Computed values

compound; space group; system; functional; remark; result
ZrSi2; No. 63; -1.5% uniaxial strain along [100]; DFT-HSE06; without LO-TO splitting; highest phonon wavenumber at q = 0 (without LO–TO splitting) 458 cm-1
Ge3P4; No. 215; -; DFT (LDA); -; V/N 19.3 A^3/atom
SnHfS2Se2; No. 8; -; rVV10; -; bulk elastic modulus 31 GPa
AlWO4; No. 65; -2% biaxial strain in the (001) plane; PET-OMAD-S (machine-learned potential); -; "strain energy 13.20 meV per atom; mean in-plane stress σ∥ (positive = tensile) -11.03 GPa"
Cd3MgF8; No. 71; -; DFT-PBEsol; -; "average electronic part of the relative permittivity 2.495; long-wavelength index of refraction (isotropic average) 1.579"
Pd3Pt; I4/mmm; -; DFT-PBEsol; -; V/N 14.6 A^3/atom
BiMgCa2As; No. 36; -; DFT-PBEsol; -; frequency of the lowest Γ-point optical mode (negative values denote imaginary frequencies) 49.20 cm-1
Ta2W4Mo; R-3m; +1.6% uniaxial strain along [0001]; PET-MAD-S 1.6 (machine-learned potential); -; "strain energy 3.148 meV per atom; uniaxial normal stress (compression negative) 3.776 GPa"